* an O vacancy with 2 N in place of 2 O beside it near the interface of amorphous Al2O3 on amorphous InGaZn4O7, 0.1 Å into the amorphous Al2O3 from interface 1: hybrid DFT (HSE06) (remark: one site in one model; the defect moves or rebonds away from this site) net spin moment (charge state +4) 0.00 μB
* CCHCHCCHO on Ir(111): optB88-vdW//rev-vdW-DF2 (remark: the same calculation in rev-vdW-DF2 missed its lab check) formation energy (against CH4(g), H2O(g) and H2(g)) 5.35 eV
* Mo (space group Im-3m), jump of one solute Hf atom into a neighboring Mo vacancy, 2.73 Å jump with fractional vector 0.5, 0.5, 0.5: RPBE + a wind-force scattering model (remark: the same calculation in r2SCAN missed its lab check; its sign is often wrong in transition metals) electron-wind coefficient K, the wind's effective charge times the resistivity (negative if pushed along the electron flow) (current along the jump) 72 μΩ cm
* pair of neutral K and Hf atoms in vacuum, lowest electronic state found, relative to the separate atoms: scalar-relativistic r²SCAN (remark: not checked against measurements; lacks spin-orbit coupling, which matters here) interaction energy (1.6 Å apart) 14.08 eV, interaction energy (1.8 Å apart) 6.704 eV, interaction energy (2 Å apart) 3.244 eV, interaction energy (2.2 Å apart) 1.566 eV, interaction energy (2.4 Å apart) 0.675 eV, interaction energy (2.6 Å apart) 0.162 eV
* glassy Ga2O3, Ga atom (bonded to 4 O; 3.97 Å from the defect) at interstitial H (charge -1; as a hydroxyl; nearest metals Ga at 2.6 Å, Ga at 2.6 Å, Ga at 2.8 Å, Ga at 2.9 Å and Ga at 3.1 Å): DFT (r2SCAN) (remark: not checked against measurements; a learned potential made the glass; metals trap two of the electrons, and in HSE06 such forms are almost never as stable as charge +1; includes a lasting rearrangement of the glass; without the cell's charged background, about 0.2 eV higher per unit of positive charge; with the core hole its sign may differ) initial-state Ga 1s binding-energy shift (relative to its element's mean in the defect-free film) -0.07 eV, initial-state Ga 1s binding-energy shift (relative to the same atom without the defect) 0.03 eV
* gaseous GeMe3(CH2Ph), name: (benzyl)trimethylgermane: binary-encounter-Bethe (BEB) theory on Hartree-Fock orbitals with an ωB97M-V threshold (remark: not checked against measurements) peak total electron-impact ionization cross section 27.2 Å², electron energy at the peak of the ionization cross section 72 eV
* clean C54-TiSi2(001), reaction Hacac → acac* + H* (by O-H scission; Hacac = acetylacetone (enol)), 1.57 nm² cell, gas at 10 Pa: transition-state theory on optB88-vdW//r²SCAN+rVV10 (remark: r2SCAN+rVV10 missed its lab check on sticking probabilities; assumes that the H is carried off; its electronic state is in doubt; other bonds change too; the slab has a lower form) log10 of the net rate per site in s⁻¹, ignoring competing reactions (150 °C) 3.1, log10 of the net rate per site in s⁻¹, ignoring competing reactions (250 °C) 4.2, log10 of the net rate per site in s⁻¹, ignoring competing reactions (350 °C) 4.3, log10 of the net rate per site in s⁻¹, ignoring competing reactions (450 °C) 4.3
* gaseous Mo(MeCp)(CO)⁻, triplet, anion of: carbonyl(methylcyclopentadienyl)molybdenum: r²SCAN-D4//ωB97X-D3(BJ) (remark: the singlet is spin-contaminated, so the true gap may differ much; a ground state's spin is unsure) electronic energy of the singlet relative to the triplet 0.02 eV
* C (space group Fd-3m), diffusion of C-site In via C vacancies, path: the lowest for long-range travel, charge +1: hybrid DFT (HSE06) migration barrier 11.28 eV
* bare TiN(100), tricarbonyl(trimethylenemethane)ruthenium adsorbed on a full inhibitor layer of N,N-dimethylaniline (bound by PhNMe2 → C8H10N* + ½ H2; 2.2 per nm²), less one molecule per cell,, 1.78 nm² cell: r²SCAN+rVV10 (remark: not checked against measurements; its electronic state is in doubt) molecular adsorption energy (negative if bound) -1.05 eV
* NiSi (space group Pnma), Si on Ni's site paired with interstitial Ni, lowest such form found: PBEsol + dilute-defect thermodynamics (remark: not checked against measurements) effective (Arrhenius) formation energy at 300 °C (stoichiometric crystal) 2.88 eV, effective (Arrhenius) formation energy at 300 °C (0.2 at.% excess Ni) 3.75 eV, effective (Arrhenius) formation energy at 300 °C (0.2 at.% excess Si) 1.66 eV
* melt-quenched amorphous InGaZnO4 (quench rate 3 K/ps), Ga atom (bonded to 4 O; 3.83 Å from the defect) at interstitial H (charge -1; as a hydroxyl; nearest metals Ga at 2.4 Å, Zn at 2.6 Å, Ga at 2.6 Å, In at 2.7 Å and In at 2.9 Å): LAK on r²SCAN geometries (remark: such values missed their lab check; a learned potential made the glass; metals trap two of the electrons, and in HSE06 such forms are almost never as stable as charge +1; includes a lasting rearrangement of the glass) quadrupole coupling C_Q of ⁷¹Ga 21.7 MHz
* monoclinic ZrO2 (space group P21/c), C on O's site next to C on O's site, in its lowest form at each charge: DFT (r2SCAN) (remark: not checked against measurements) lowest principal value of the elastic dipole (positive if it expands the crystal) (charge 0) 2.1 eV, middle principal value of the elastic dipole (positive if it expands the crystal) (charge 0) 8.4 eV, highest principal value of the elastic dipole (positive if it expands the crystal) (charge 0) 19.8 eV
* TiO2 (brookite, 8 f.u.) with Dy-for-Ti substitution (×2) and O vacancy (×1), lowest arrangement found, stress-free: r²SCAN+rVV10 (remark: this method missed its lab check; the brookite cell is probably only metastable; the brookite cell is partly reconstructed; these methods wrongly put other TiO2 phases below rutile; the brookite cell's phonons weren't tested) energy relative to the rutile phase -78.5 meV per formula unit
* the aqueous cleavage of the Si-O bond of Si(OH)2-O in the ring Si(OH)2O(Si(OH)2O)3 (a cluster model of SiO2) by HF with H3O⁺, 3 further explicit waters, etchant at 1 mol/L, its parts already together, associative path: r²SCAN-D4/SMD//B3LYP-D4 (remark: this method missed its lab check) Gibbs energy barrier at 25 °C (largest rise from the reactants or any minimum reached first) 39.9 kJ/mol, log10 of the Eyring rate per bond in s⁻¹ (25 °C, 1 mol/L of preassociated etchant) 5.8
* t-ZrO2:Ca (P42/nmc) with 6.25% Ca on the cation sublattice and 3.12% charge-compensating V_O on the O sublattice, clamped to the polar phase's (001) plane at -2% biaxial strain, in its own lowest orientation, one quasi-random Zr30Ca2O62 cell: DFT (r2SCAN) (remark: not checked against measurements) mean optical permittivity 4.93